KNa2BiO4 in P2/c, (10-1) surface / HSE06, as a correction to r²SCAN+rVV10 / IP (HSE06) 5.82 eV / HSE06 electron affinity 3.01 eV